{"formula": "BaClTe", "sg": "Cmce", "xc": "r2SCAN+rVV10", "formation energy from the elements [eV/atom]": -2.22}
{"formula": "B2Cu2I2O3", "sg": "C2", "xc": "DFT (r2SCAN)", "formation energy from the elements [eV/atom]": -1.47}
{"formula": "Cu5Si", "sg": "C2/m", "xc": "DFT (r2SCAN)", "formation energy from the elements [eV/atom]": -0.03}
{"formula": "TaNi6Te2", "sg": "C2/m", "case": "no spin", "xc": "DFT (r2SCAN)", "formation energy from the elements [eV/atom]": -0.23}